{"formula": "the reaction O2* → 2 O* on Ru/Si-terminated CsCl-type RuSi(110) precovered with 13.4 O per nm²", "case": "0.97 nm² cell", "xc": "harmonic transition-state theory on rev-vdW-DF2", "remark": "this method missed its lab check on clean surfaces' barriers; the layer has a lower arrangement that the search missed; the surface itself rearranges; the layer rearranges into a higher form than its reference, and a lower one may exist; may include a further rebuilding of the surface; the path may rise further; any barrier to entering the layer is left out; only an estimate, as no saddle converged", "log10 γ (reaction probability per gas-phase collision with the surface, no blocking by the layer, 300 °C)": 0.0}
{"formula": "N₂H₄* dissociation to 2 NH₂* on Mo(110) pre-covered with 6.2 Br atoms/nm²", "case": "supercell area of 1.12 nm²", "xc": "harmonic transition-state theory on r²SCAN+rVV10//rev-vdW-DF2", "remark": "the same calculation in rev-vdW-DF2 missed its lab check on clean surfaces' barriers; any barrier to entering the layer is left out", "log10 γ (reaction probability per gas-phase collision with the surface, no blocking by the layer, 300 °C)": 0.0}
{"formula": "bond-breaking step Rh(CH₂CHCH₂)₃* → Rh(CH₂CHCH₂)₂(CH₂CHCH)* + H* on hydrogen-precovered rhodium (111), 5.1 H nm⁻²", "case": "supercell area of 1.57 nm²", "xc": "harmonic transition-state theory on RPBE//rev-vdW-DF2", "remark": "any barrier to entering the layer is left out; may be too fast, as any rise to the separated fragments isn't counted", "log10 γ (reaction probability per gas-phase collision with the surface, no blocking by the layer, 300 °C)": -12.8}
{"formula": "reaction Cu(acac)2* → Cu(acac)* + acac* on Al-terminated θ-CuAl2(001) precovered with 21.9 Cu per nm²", "case": "1.83 nm² cell, acac: acetylacetonate", "xc": "harmonic transition-state theory on r²SCAN+rVV10//rev-vdW-DF2", "remark": "the same calculation in rev-vdW-DF2 missed its lab check on clean surfaces' barriers; the barrier may be far too high, as the path may not begin at the reactant's lowest pose; the surface itself rearranges; counts from the reactant's rearranged layer; the layer is metastable; may be too fast, as any rise to the separated fragments isn't counted", "log10 of the fraction of gas-phase collisions with the surface that lead to reaction at 300 °C": 0.0}
{"formula": "reaction Al(CH3)2Cl* → Al(CH3)Cl* + CH3* on Al/Co-terminated CoAl(110) precovered with 1.9 (EtCp) per nm²", "case": "supercell area of 1.6 nm²", "xc": "harmonic transition-state theory on optB88-vdW//rev-vdW-DF2", "remark": "the same calculation in rev-vdW-DF2 missed its lab check on clean surfaces' barriers; may be too fast, as any rise to the separated fragments isn't counted", "log10 γ (reaction probability per gas-phase collision with the surface, no blocking by the layer, 300 °C)": 0.0}
{"formula": "splitting of surface-bound HCN into surface-bound CN and H on the Al/Ni-terminated (110) face of NiAl already carrying 7.5 Al(CH₃) adsorbates per square nanometer", "case": "supercell area of 0.94 nm²", "xc": "harmonic transition-state theory on optB88-vdW//rev-vdW-DF2", "remark": "the same calculation in rev-vdW-DF2 missed its lab check on clean surfaces' barriers; the barrier may be too high, as the path starts above the reactants' lowest state; the saddle has no imaginary mode on a rigid slab; the layer rearranges into a higher form than its reference, and a lower one may exist; may be too fast, as any rise to the separated fragments isn't counted", "log10 γ (reaction probability per gas-phase collision with the surface, no blocking by the layer, 300 °C)": -16.9}
{"formula": "the reaction Ru(EtCp)(dmpd)* → Ru(cyclo[C(CHCH3)CHCHCHCH])(dmpd)* + H* on Ru(0001) precovered with 10.1 H per nm²", "case": "1.59 nm² cell, dmpd: 2,4-dimethylpentadienyl", "xc": "harmonic transition-state theory on RPBE//rev-vdW-DF2", "remark": "the search may have missed a lower arrangement of the layer; any barrier to entering the layer is left out; may be too fast, as any rise to the separated fragments isn't counted", "log10 γ (reaction probability per gas-phase collision with the surface, no blocking by the layer, 300 °C)": -18.5}
{"formula": "decomposition of SiH₄* to SiH₃* + H* over silicon-terminated tetragonal MoSi₂(112) with preadsorbed oxygen (12.1 atoms/nm²)", "case": "supercell area of 1.24 nm²", "xc": "harmonic transition-state theory on rev-vdW-DF2", "remark": "this method missed its lab check on clean surfaces' barriers; the layer has a lower arrangement that the search missed; the barrier may be too high, as the path starts above the reactants' lowest state; the surface itself rearranges; the layer rearranges into a higher form than its reference, and a lower one may exist; may include a further rebuilding of the surface", "log10 γ (reaction probability per gas-phase collision with the surface, no blocking by the layer, 300 °C)": -10.2}
{"formula": "reaction SiH3Cl* → SiH3* + Cl* on Si-terminated C54-TiSi2(111) precovered with 10.3 Cl per nm²", "case": "supercell area of 1.36 nm²", "xc": "harmonic transition-state theory on rev-vdW-DF2", "remark": "this method missed its lab check on clean surfaces' barriers; the layer has a lower arrangement that the search missed; the barrier may be too high, as the path starts above the reactants' lowest state; the surface itself rearranges; counts from the reactant's rearranged layer; the top may be too high, as its layer is in a higher form than the reactant's; may include a further rebuilding of the surface", "log10 γ (reaction probability per gas-phase collision with the surface, no blocking by the layer, 300 °C)": -22.4}
{"formula": "reaction Ir(EtCp)(cod)* → Ir(cod)* + (EtCp)* on Ir(111) precovered with 1.2 (EtCp) per nm²", "case": "1.61 nm² cell, cod: 1,5-cyclooctadiene", "xc": "harmonic transition-state theory on rev-vdW-DF2", "remark": "this method missed its lab check on clean surfaces' barriers; the barrier may be too high, as the path starts above the reactants' lowest state; any barrier to entering the layer is left out; the saddle is mainly another motion than the bond's breaking; may be too fast, as any rise to the separated fragments isn't counted", "log10 γ (reaction probability per gas-phase collision with the surface, no blocking by the layer, 300 °C)": -4.8}
{"formula": "transfer of one hydrogen atom from SiH₄* to the surface, leaving SiH₃*, on Co/Si-terminated CoSi(100) at an initial coverage of 20.5 Co* per nm²", "case": "supercell area of 1.17 nm²", "xc": "harmonic transition-state theory on r²SCAN+rVV10//rev-vdW-DF2", "remark": "the same calculation in rev-vdW-DF2 missed its lab check on clean surfaces' barriers; the energy of spin polarization is rev-vdW-DF2's; the barrier may be too low, as DFT didn't follow the whole path; the slab's lower magnetic state isn't used", "log10 of the fraction of gas-phase collisions with the surface that lead to reaction at 300 °C": 0.0}
{"formula": "the reaction MoCl5* → MoCl4* + Cl* on Si-terminated Mo3Si(110) precovered with 5.2 I per nm²", "case": "1.35 nm² cell", "xc": "harmonic transition-state theory on RPBE//rev-vdW-DF2", "remark": "any barrier to entering the layer is left out; may be too fast, as any rise to the separated fragments isn't counted", "log10 γ (reaction probability per gas-phase collision with the surface, no blocking by the layer, 300 °C)": -6.2}
{"formula": "dissociation of adsorbed C₂H₂ into adsorbed CHC and H on the Hf/N-terminated HfN(100) surface", "xc": "harmonic transition-state theory on r²SCAN+rVV10//rev-vdW-DF2", "remark": "the same calculation in rev-vdW-DF2 missed its lab check on barriers", "log10 of the fraction of gas-phase collisions with the surface that lead to reaction at 300 °C": 0.0}
{"formula": "reaction O2* → 2 O* on Al-terminated RuAl(100) precovered with 16.7 O per nm²", "case": "supercell area of 1.07 nm²", "xc": "harmonic transition-state theory on RPBE//rev-vdW-DF2", "remark": "the layer has a lower arrangement that the search missed; the barrier may be too high, as the path starts above the reactants' lowest state; the surface itself rearranges; counts from the reactant's rearranged layer; the top may be too high, as its layer is in a higher form than the reactant's; any barrier to entering the layer is left out; no saddle was found on the path", "log10 γ (reaction probability per gas-phase collision with the surface, no blocking by the layer, 300 °C)": 0.0}
{"formula": "AlH₂(CH₃)(a) → AlH₂(a) + CH₃(a), IrAl(110), Al/Ir termination", "xc": "harmonic transition-state theory on r²SCAN+rVV10//rev-vdW-DF2", "remark": "the same calculation in rev-vdW-DF2 missed its lab check on barriers; the barrier may be far too high, as the path may not begin at the reactant's lowest pose", "log10 of the fraction of gas-phase collisions with the surface that lead to reaction at 300 °C": 0.0}